According to r2SCAN with independent particles and HSE06's gap, Sr2YSbO6 (P21/c, no. 14) has a Abbe number of 48.4, a spread of the onset of absorption between polarisations of 0.05 eV, an electronic permittivity by independent particles of 3.49, a limiting solar efficiency of a film 500 nm thick of 0.0 % and an absorption coefficient at 589 nm of 0.00 per μm.

At the r2SCAN with independent particles and HSE06's gap level, Zn2GeO4 (R-3) shows a Abbe number of 33.3, a spread of the onset of absorption between polarisations of 0.02 eV, an electronic permittivity by independent particles of 3.03, a limiting solar efficiency of a film 500 nm thick of 0.0 % and an absorption coefficient at 589 nm of 0.00 per μm.

According to r2SCAN with independent particles and HSE06's gap, wurtzite-derived Zn2PN3 has a Abbe number of 40.0, a spread of the onset of absorption between polarisations of 0.10 eV, an electronic permittivity by independent particles of 4.58, a limiting solar efficiency of a film 500 nm thick of 0.0 % and an absorption coefficient at 589 nm of 0.00 per μm.

At the r2SCAN with independent particles and HSE06's gap level, InAl2N3 (Cmc21) shows a Abbe number of 26.3, a spread of the onset of absorption between polarisations of 0.08 eV, an electronic permittivity by independent particles of 4.64, a limiting solar efficiency of a film 500 nm thick of 0.4 % and an absorption coefficient at 589 nm of 0.00 per μm.

At the r2SCAN with independent particles and G0W0's gap level, MgGa2SiN4 (I-42m, no. 121) shows a Abbe number of 39.0, a spread of the onset of absorption between polarisations of 0.04 eV, an electronic permittivity by independent particles of 4.30, a limiting solar efficiency of a film 500 nm thick of 0.0 % and an absorption coefficient at 589 nm of 0.00 per μm.

At the r2SCAN+rVV10 with independent particles and HSE06's gap level, potassium silver iridium chloride (K2AgIrCl6) (P-3m1, no. 164) shows a Abbe number of 30.5, a spread of the onset of absorption between polarisations of 0.00 eV, an electronic permittivity by independent particles of 3.26, a limiting solar efficiency of a film 500 nm thick of 0.6 % and an absorption coefficient at 589 nm of 0.00 per μm.

According to r2SCAN with independent particles and HSE06's gap, Zn5SeS4 (I-4) has a Abbe number of 18.4, a spread of the onset of absorption between polarisations of 0.01 eV, an electronic permittivity by independent particles of 5.39, a limiting solar efficiency of a film 500 nm thick of 2.3 % and an absorption coefficient at 589 nm of 0.00 per μm.

At the r2SCAN+rVV10 with independent particles and HSE06's gap level, Zr3O3N2 (Cmcm) shows a Abbe number of 23.2, a spread of the onset of absorption between polarisations of 0.30 eV, an electronic permittivity by independent particles of 5.09, a limiting solar efficiency of a film 500 nm thick of 0.0 % and an absorption coefficient at 589 nm of 0.00 per μm.

According to r2SCAN with independent particles and HSE06's gap, magnesium rhenium hydride (Mg3ReH7) (P63/mmc, no. 194) has a Abbe number of 20.5, a spread of the onset of absorption between polarisations of 0.16 eV, an electronic permittivity by independent particles of 4.65, a limiting solar efficiency of a film 500 nm thick of 0.3 % and an absorption coefficient at 589 nm of 0.00 per μm.

According to r2SCAN with independent particles and HSE06's gap, ScTa(PO4)2(SO4) (Cc, no. 9) has a Abbe number of 36.9, a spread of the onset of absorption between polarisations of 0.28 eV, an electronic permittivity by independent particles of 2.81, a limiting solar efficiency of a film 500 nm thick of 0.0 % and an absorption coefficient at 589 nm of 0.00 per μm.

According to r2SCAN+U with independent particles and r2SCAN+U's gap, Rb4V2O7 (C2/m) has a Abbe number of 18.0, a spread of the onset of absorption between polarisations of 0.15 eV, an electronic permittivity by independent particles of 3.36, an absorption coefficient at 589 nm of 0.00 per μm and a limiting solar efficiency of a film 30 nm thick of 0.0 %.

At the r2SCAN with independent particles and HSE06's gap level, scheelite zirconium germanate shows a Abbe number of 46.0, a spread of the onset of absorption between polarisations of 0.01 eV, an electronic permittivity by independent particles of 4.12, a limiting solar efficiency of a film 500 nm thick of 0.0 % and an absorption coefficient at 589 nm of 0.00 per μm.

According to r2SCAN+rVV10 with independent particles and HSE06's gap, pyrochlore Mn2In2O7 has a Abbe number of 13.8, a spread of the onset of absorption between polarisations of 0.00 eV, an electronic permittivity by independent particles of 6.00 and an absorption coefficient at 589 nm of 0.00 per μm.

According to r2SCAN+rVV10 with independent particles and HSE06's gap, manganese indium fluoride (MnIn2F6) (P-1, no. 2) has a Abbe number of 26.3, a spread of the onset of absorption between polarisations of 0.53 eV, an electronic permittivity by independent particles of 2.97 and an absorption coefficient at 589 nm of 0.00 per μm.